Simulation summary

Within r2SCAN+rVV10, Mg3BiAs2P (space group C2/m) is found to have a density of 4.57 g/cm³, an energy above competing phases of 158 meV/atom and a cohesive energy of 2.95 eV/atom.
monoclinic Fe8Ti3O18 (space group No. 12) was studied in r2SCAN+U, where its period of the spin spiral equals 8 Å, its angle from collinear of the spiral's nearest spins that turn equals 47 ° and its twist of the spin spiral equals 436 ° per nm.
Within r2SCAN+U, triclinic Na4CrOsW2O12 (space group No. 2) is found to have a net moment of 0.00 μB per atom.
monoclinic InThMo2N5 (space group No. 3) was studied in r²SCAN, where its net moment equals 0.00 μB per atom.